DFT results

According to r2SCAN+D3(BJ), CH6BF4N3 [R3m] (at 2 GPa) (remark: without LO-TO splitting) has a highest optical phonon frequency at Γ of 3646 cm⁻¹.
At the rev-vdW-DF2 level, ordered GaTe0.125Se0.5S0.375 [P3m1, #156] (P = 4 GPa) shows an average volume per atom of 22.1 A^3/atom.
At the PET-OMat-S (machine-learned potential) level, HfTa2W8 [C2/m] (+0.75% uniaxial strain along [001]) shows an average volume per atom of 16.9 A^3/atom.
According to PET-OMAD-S+D3(BJ) (machine-learned potential), C31H16Br2N9 [P-1, #2] (P = 1.5 GPa) (remark: doubtful: the cell isn't fully relaxed; without LO-TO splitting) has a highest optical phonon frequency at Γ of 3151 cm⁻¹.
At the TM level, Ba2FePbO6 [Fm-3m] (remark: not the ground state) shows an average volume per atom of 14.0 A^3/atom.
According to r2SCAN+rVV10, the vanadium tungsten molybdenum selenide VWMoSe6 [P3m1, #156] has a modulus of rigidity (Hill average) of 31.50 GPa, a Young's modulus (Voigt–Reuss–Hill average) of 77.47 GPa, a stiffness matrix element C11 of 177.4 GPa, a stiffness matrix element C12 of 46.02 GPa, a stiffness matrix element C13 of 12.95 GPa and a stiffness matrix element C33 of 42.14 GPa.
According to GAM, intermetallic Zr2CoNi [Amm2, #38] has an average DOS within approximately ±0.2 eV of the Fermi level of 0.920 states/eV per atom and an average vF of 2.546 10⁵ m/s.
According to LDA (VWN), Fe2CrCSn [P4/mmm, #123] (+2% biaxial strain parallel to (001)) has a total magnetic moment per atom of 0.66 μB/atom.
At the mBEEF level, SnPtS2Te2 [Imm2] (remark: doubtful: it includes the strain energy of another functional's geometry) shows a heat of formation of -0.30 eV atom⁻¹.
At the DFT (PBEsol) level, intermetallic Mn2FeIn3 [P4/mmm, #123] shows a total magnetic moment per atom of 0.37 μB/atom.
At the DFT (PBEsol) level, Ti5WV4 [P4/mmm] (at 4 GPa) shows a K0 of 172 GPa.
According to GW (G₀W₀@PBE), YGaN2 [P3m1] has a calculated smallest direct gap of 2.272 eV.
At the MS1 level, the niobium carbide Nb2C [P-3m1, #164] shows an average DOS within approximately ±0.2 eV of the Fermi level of 0.366 states/eV per atom.
According to MACE-MPA-0 (machine-learned potential), the barium lanthanum sodium sulfide BaLaNaS3 [Cmcm, #63] has an average volume per atom of 27.8 A^3/atom.
At the DFT (PBEsol) level, ordered Hf0.5Zr0.5IrCoTl [P-4m2, #115] shows a lowest ω_opt(Γ) (< 0 if imaginary) of 50.25 cm⁻¹.
According to LAK, intermetallic WMo2Pt2 [I4mm, #107] has an average DOS within approximately ±0.2 eV of the Fermi level of 0.519 states/eV per atom.